Q: What does HSE06 hybrid DFT give for Cd4Hf3SnO12 (P-1, No. 2) (-1.5% [001] uniaxial strain)?
A: The calculated minimum direct band gap is 3.778 eV and the median photon energy of the optical transitions is 9.790 eV.

Task: estimate the GGA-PBEsol result for LiYCu4 (F-43m, No. 216).
Answer: average DOS within approximately ±0.2 eV of the Fermi level 0.625 states/eV per atom, GH 30.75 GPa, modulus of elasticity (Hill average) 83.39 GPa, elastic constant C11 136.5 GPa, elastic constant C12 76.56 GPa and elastic constant C44 31.26 GPa

Q: What does HSE12s give for Ag4CdHgSn2S4Se4 (P1, No. 1) (under 3 GPa)?
A: The calculated Eg is 1.05 eV.

Task: estimate the PET-OMat-S (machine-learned potential) result for Ge5C3 (P-43m) (remark: without LO-TO splitting).
Answer: highest optical phonon frequency at Γ 596 cm-1

Task: estimate the HSE06 hybrid DFT result for Sr2CrO3H (Immm) (remark: not the ground state).
Answer: net spin moment 0.43 μ_B/atom

Q: What does rev-vdW-DF2 give for V2GaC (P63/mmc, No. 194) (+2% (0001) biaxial strain, out-of-plane dimension fixed)?
A: The average DOS within approximately ±0.2 eV of the Fermi level is 0.596 states/eV per atom.

Q: What does DFT-LDA give for YGa3 (Pm-3m, No. 221) ((001) in-plane biaxial strain of -1%)?
A: The average DOS within approximately ±0.2 eV of the Fermi level is 0.397 states/eV per atom, the mean carrier speed at the Fermi energy is 7.436 10⁵ m/s, the ΔE vs. the undeformed cell is 2.309 meV per atom and the direction-averaged in-plane stress σip (positive for tension) is -1.943 GPa.

Task: estimate the r2SCAN meta-GGA result for PtPdSb4 (P4/mmm, No. 123).
Answer: atomic volume 23.9 Å³ per atom

Q: What does MACE-MPA-0 (machine-learned potential) give for BaMg2Hg3O6 (C2/m)?
A: The bulk modulus B is 68 GPa.

Task: estimate the r2SCAN meta-GGA result for In2AlGaSe6 (P1, No. 1) (+0.75% [001] uniaxial strain).
Answer: ΔE vs. the undeformed cell 0.223 meV per atom and applied uniaxial stress (σ > 0 for tension) 0.402 GPa

Q: What does r2SCAN meta-GGA give for CaIn2GeO6 (R3) (R3 order with 60% unlike pairs)?
A: The density is 5.745 g/cm³, the mean nearest-neighbour distance is 1.996 Å, the length of lattice vector a is 5.371 Å and the unit-cell parameter c is 30.43 Å.

Q: What does GGA-PBEsol give for AuAlS2 (I-42d, No. 122)?
A: The lowest optical-branch frequency at the BZ center (negative for an imaginary mode) is -34.95 cm-1.

Q: What does SevenNet-l3i5 (machine-learned potential) give for Ru2NiPtSi2 (P4/mmm)?
A: The elastic constant C44 is 45.72 GPa, the isotropic Poisson ratio (VRH) is 0.403, the aggregate compressional wave velocity VP is 5.472 km s⁻¹, the shear sound speed (polycrystalline) is 2.201 km s⁻¹ and the ΘD (elastic) is 315.4 K.

Q: What does SevenNet-0 (machine-learned potential) give for Pt2Fe5Pd (Imm2, No. 44)?
A: The ΔEf is -0.07 eV/atom.

Q: What does HSE06 hybrid DFT give for PbTiGeO5 (C2/c, No. 15)?
A: The atomic volume is 13.0 Å³ per atom.

Task: estimate the sX-LDA result for RbLaSe2 (R-3m, No. 166).
Answer: average electron effective mass 0.52 mₑ